crystal; system; method; remark; result
isolated slab with 6 metal-atom layers built from bulk ferroelectric Pca21 HfO2 in the (100) orientation; polar axis c, at +1.5% biaxial strain, bare; HSE06 on r2SCAN+rVV10 geometries; "not checked against measurements; it may have no barrier to the lower form; only metastable; the k-mesh can miss a band edge"; "two-surface average ionization energy (IE) 8.22 eV; E_ea averaged over the two sides 2.88 eV; computed E_g (counting any surface states) 5.35 eV"
freestanding (112)-oriented tetragonal ZrO2 (P42/nmc) thin film with a thickness of 8 cation layers; indexed on a 3.6 × 3.6 × 5.2 Å cell, at +1.5% biaxial strain, bare; r2SCAN+rVV10; "not checked against measurements; it may have no barrier to the lower form; only metastable; the k-mesh can miss a band edge"; "two-surface average ionization energy (IE) 6.28 eV; E_ea averaged over the two sides 2.37 eV; computed E_g (counting any surface states) 3.91 eV"
a free-standing (001) film of 4 cation layers cut from tetragonal (P42/nmc) Hf0.5Zr0.5O2; indexed on a 3.6 × 3.6 × 5.2 Å cell, Hf and Zr in alternate planes, bare; HSE06 on r2SCAN+rVV10 geometries; "this method missed its lab check; it may have no barrier to the lower form; only metastable; the k-mesh can miss a band edge"; E_vac − E_VBM(bulk) averaged over both surfaces 8.81 eV